Simulation summary

Au2CdSiSeTe3 (No. 8)
functional: r²SCAN
mass density: 7.066 g/cm³
average distance from each atom to its closest neighbor: 2.540 Å
lattice constant a: 8.772 Å
b-axis length: 8.811 Å
lattice constant c: 7.422 Å
angle β between the conventional lattice vectors a and c: 125.3 degrees